formula; system; theory; remark; result
surface reaction CH2C(O)CHNCH2O(ads) + O(ads) → CH2C(O)CHNCHO(ads) + OH(ads) on Cu(111); -; optB88-vdW//rev-vdW-DF2; not checked against measurements; reaction energy (each species adsorbed separately) -0.49 eV
CH4* → CH3* + H* step on the Si-terminated RhSi(011) slab (MnP prototype, axes b < a < c); -; optB88-vdW//rev-vdW-DF2; not checked against measurements; reaction energy (each species adsorbed separately) -0.33 eV
the reaction RhO(acac)* → RhO* + acac* on Rh(111); acac: acetylacetonate; optB88-vdW//rev-vdW-DF2; this method puts whole depositions too far uphill; reaction energy (each species adsorbed separately) 0.81 eV
2×1 reconstruction of the clean Si(001) surface; "reaction Ge (second layer) + Si (top layer) → Ge (top layer) + Si (second layer) (direct exchange between the top two layers; the two bonded atoms swap places directly, with no adatom or vacancy to help), 2.36 nm² simulation cell"; HSE06-D3(BJ)//r2SCAN+rVV10; "not checked against measurements; a bare dimer is flat rather than buckled in some state"; "reaction energy -0.08 eV; reaction energy (to the product, at the best site found) -0.31 eV"
chlorine-terminated Si(111) surface; "reaction Si2H6(g) + Cl* → SiH3* + SiH3Cl(g) (exchange with a surface group; the two bonds swap partners) at a surface Si atom, computational cell spanning 1.15 nm^2"; r2SCAN+rVV10; not checked against measurements; reaction energy (from the separated reactants to the separated products) -0.27 eV
H-terminated Ge(110) except at the reaction site; "reaction GeH3* → GeH* + H2(g) (elimination from an adsorbed fragment; the group's H leaves with one of its own H atoms) at two bonded surface atoms (Ge-GeH3 and Ge-H), 1.36 nm² simulation cell"; HSE06-D3(BJ)//r2SCAN+rVV10; "not checked against measurements; the surface rearranged as it relaxed"; "reaction energy (to the separated products) 1.55 eV; reaction energy (to the adsorbed products, before desorption) 1.39 eV; desorption energy of the gaseous product 0.16 eV"
amorphous SiO2 surface bearing 4.1 OH groups per nm²; "reaction O-[C5H13O2Si]* + RuCp2 → O-Ru(C5H5)* + [C5H13O2Si]C5H5 (RuCp2 = bis(cyclopentadienyl)ruthenium) at a full inhibitor layer of trimethoxy(propyl)silane (bound by Si(nPr)(OMe)3 + H* → SiC5H13O2* + CH4O; 2.8 per nm²), less one molecule per cell,, 1.45 nm² periodic slab model"; r2SCAN+rVV10; "not checked against measurements; one patch of a glass that a learned potential made; the slab has a lower form"; reaction energy (from the separated reactants to the adsorbed products) 2.94 eV
model native oxide of Cu: Cu2O(100), bridging OH coverage 5.6 per nm²; reaction AlMe3 → AlMe2* + Me* (AlMe3 = trimethylaluminium), 1.43 nm² periodic slab model; HSE06-D3(BJ)//r2SCAN+rVV10; not checked against measurements; reaction energy (from the separated reactants to the adsorbed products, with the surface annealed) -0.49 eV
SiHF* → SiF* + H* on W(110); -; RPBE//rev-vdW-DF2; not checked against measurements; reaction energy (each species adsorbed separately) -0.46 eV
the reaction Co(CO)* → Co* + CO* on Co/Si-terminated CoSi2(110); -; optB88-vdW//rev-vdW-DF2; this method puts whole depositions too far uphill; reaction energy (each species adsorbed separately) -0.23 eV
reaction Al(N(CH3)2)2(CH3)* → Al(N(CH3)2)(CH3)* + N(CH3)2* on Al-terminated γ-TiAl(110); -; optB88-vdW//rev-vdW-DF2; this method puts whole depositions too far uphill; reaction energy (each species adsorbed separately) 0.14 eV
the reaction cyclo[C(C)CCHCHCH]* → CHCHCHC(C)C* on Ni/Si-terminated NiSi(111); -; optB88-vdW//rev-vdW-DF2; "not checked against measurements; the surface itself rearranges"; reaction energy (each species adsorbed separately) 1.00 eV
clean TiN(100); "reaction SiMe2(NMe2)2 → C6H17N2Si* + H* (by C-H scission, on the surface's metal atoms; SiMe2(NMe2)2 = bis(dimethylamino)dimethylsilane), 1.16 nm² periodic slab model"; optB88-vdW//r2SCAN+rVV10; not checked against measurements; reaction energy (from the separated reactants to the adsorbed products) -1.05 eV
ligand dissociation AlH(acac)* → acac* + AlH* on the (111) facet of Ni; acac: acetylacetonate; r2SCAN+rVV10//rev-vdW-DF2; this method puts whole depositions too far uphill; reaction energy (each species adsorbed separately) 1.13 eV
the reaction BH2* → BH* + H* on Mo(321); -; RPBE//rev-vdW-DF2; not checked against measurements; reaction energy (each species adsorbed separately) -0.14 eV
surface step CHC(ads) → CH(ads) + C(ads) on C54-phase TiSi2(111) with Si termination; -; rev-vdW-DF2; "not checked against measurements; the surface itself rearranges"; reaction energy (each species adsorbed separately) -0.26 eV
elementary step CCHCHCCCHCC* + * → CCHCHCCCHC* + C* on Ir(211); -; RPBE//rev-vdW-DF2; not checked against measurements; reaction energy (each species adsorbed separately) -0.05 eV
amorphous Ta2O5 with 4.7 OH per nm²; "reaction O-[C4H12NSi]* + HfCl4 → O-HfCl3* + [C4H12NSi]Cl at a full inhibitor layer of bis(dimethylamino)dimethylsilane (bound by SiMe2(NMe2)2 + H* → SiC4H12N* + C2H7N; 3.1 per nm²), less one molecule per cell,, 1.27 nm² cell"; rev-vdW-DF2//r2SCAN+rVV10; "not checked against measurements; one patch of a glass that a learned potential made; other bonds change too; the slab has a lower form"; reaction energy (from the separated reactants to the separated products) -0.74 eV
scission of SiOH* into OH* and Si* on an Si-terminated Mo3Si(110) surface; -; r2SCAN+rVV10//rev-vdW-DF2; not checked against measurements; reaction energy (each species adsorbed separately) 0.07 eV
TaN(10-11) surface reaction Ta(NH3)Cl4* → Ta(NH2)Cl4* + H* (ε phase, N-terminated slab); -; RPBE//rev-vdW-DF2; "this method puts whole depositions too far uphill; a bond is so stretched that an adsorbate may be little more than its pieces"; reaction energy (each species adsorbed separately) -0.60 eV
NO(a) → N(a) + O(a) dissociation step on the Al-terminated Al3Ta(110) facet; -; optB88-vdW//rev-vdW-DF2; not checked against measurements; reaction energy (each species adsorbed separately) -3.33 eV
loss of one I atom from adsorbed SiBr2I to the surface, forming SiBr2* and I*, on Si-terminated TaSi2(10-12); -; rev-vdW-DF2; "not checked against measurements; the surface itself rearranges"; reaction energy (each species adsorbed separately) -0.37 eV
the reaction Al(CH3CH(CH2)CH3)Cl2* → Al(CH3CH(CH2)CH3)Cl* + Cl* on Al-terminated RuAl(100); -; optB88-vdW//rev-vdW-DF2; this method puts whole depositions too far uphill; reaction energy (each species adsorbed separately) 0.47 eV
N2O* dissociation to NO* and N* on the Ru(0001) surface with 1.9 preadsorbed EtCp ligands per nm²; periodic surface cell of 1.59 square nanometres; RPBE//rev-vdW-DF2; not checked against measurements; reaction energy (each species adsorbed separately) -2.62 eV